Calculated properties

Calculations on the (11-20) face of rhombohedral TiTa3C3 in No. 160 (6.1 Å slab) with LDA yield a density of states N(E) averaged over approximately EF ± 0.2 eV of 0.669 states/eV per atom.